Calculated properties

At the hybrid DFT (HSE06) level, LiMgScTeO6 (R3, #146) shows a calculated VBM–CBM gap of 5.45 eV. At the r²SCANh level, AgCu3TiTe4 (P-43m, #215) shows a calculated VBM–CBM gap of 1.74 eV. According to hybrid DFT (HSE06), Cu2BeSnSe4 (I-4) has a calculated VBM–CBM gap of 1.30 eV. At the DD-r²SCANH level, Sm2Ta2O7Cl2 (C2/m) (remark: 4f levels left out) shows a calculated VBM–CBM gap of 5.51 eV. According to hybrid DFT (HSE06), AcP (Fm-3m, #225) has a calculated VBM–CBM gap of 0.54 eV. At the DFT (r2SCAN) level, Zr5TiNi6As5P (P21/m, #11) shows a calculated VBM–CBM gap of 0.00 eV. At the hybrid DFT (HSE06) level, MgZrN2 (I41/amd) shows a calculated VBM–CBM gap of 1.60 eV. At the hybrid DFT (HSE06) level, HfZnP2 (P3m1, #156) shows a calculated VBM–CBM gap of 0.00 eV. At the hybrid DFT (HSE06) level, Ba2ZnO2Te (P4/mmm, #123) shows a calculated VBM–CBM gap of 0.88 eV. According to hybrid DFT (HSE06), TiP2O6F2 (P-3m1, #164) has a calculated VBM–CBM gap of 4.08 eV. According to hybrid DFT (HSE06), Al9O12(AsO4) (P21, #4) has a calculated VBM–CBM gap of 6.01 eV. At the hybrid DFT (HSE06) level, Li2Cu2SiTe3Se (Cm, #8) shows a calculated VBM–CBM gap of 0.27 eV. According to hybrid DFT (HSE06), Li2CaLuMgAlN4 (Pc, #7) has a calculated VBM–CBM gap of 2.04 eV. According to QSGW, NH4RbCd2F6 (Pmn21, #31) has a calculated VBM–CBM gap of 9.12 eV. At the DFT (r2SCAN) level, Fe6GeAs (P-6m2, #187) shows a calculated VBM–CBM gap of 0.00 eV. At the hybrid DFT (HSE06) level, CaSO4 (Cmcm, #63) shows a calculated VBM–CBM gap of 7.56 eV.